DFT-PBEsol run on Co8AgPd (C2/m, No. 12) finished: DOS within ~0.4 eV of E_F = 1.049 states/eV per atom, spin polarisation near the Fermi level = -66.85 %, Voigt–Reuss–Hill shear modulus = 89.94 GPa, Young's modulus E in the Hill approximation = 235.8 GPa, highest zone-center phonon frequency of the computed cell = 295.4 cm⁻¹, max. atomic spin moment m_s = 1.741 μB
LAK run on Mn2B (I4/mcm, No. 140) finished: DOS within ~0.4 eV of E_F = 0.924 states/eV per atom
SOGGA11 run on Co9Ni2Ir (P-62m, No. 189) finished: DOS within ~0.4 eV of E_F = 1.241 states/eV per atom, spin polarisation near the Fermi level = -40.71 %, max. atomic spin moment m_s = 1.697 μB, mixing energy relative to Co3Ni and Co3Ir in the P-6m2 structure = -13.59 meV per atom
DFT (LDA) run on Ta3NbNi2 (Fmm2) finished: DOS within ~0.4 eV of E_F = 0.976 states/eV per atom
vdW-DF3-opt2 run on Ti4CoCuAl4 (Amm2, No. 38) finished: DOS within ~0.4 eV of E_F = 0.796 states/eV per atom, mixing energy relative to Ti2CoAl2 and Ti2CuAl2 in the I4mm structure = 13.35 meV per atom
AM05+U run on BaPt4O8 (R-3m) (remark: doubtful: a missing or small moment may come from starting with too little spin, or none) finished: DOS within ~0.4 eV of E_F = 0.689 states/eV per atom
DFT-r2SCAN run on BaSr2InO (P4/mmm, No. 123) finished: DOS within ~0.4 eV of E_F = 0.641 states/eV per atom
DFT-r2SCAN run on LuCo2 (I41/amd, No. 141) finished: DOS within ~0.4 eV of E_F = 0.822 states/eV per atom, spin polarisation near the Fermi level = -55.15 %, max. atomic spin moment m_s = 1.505 μB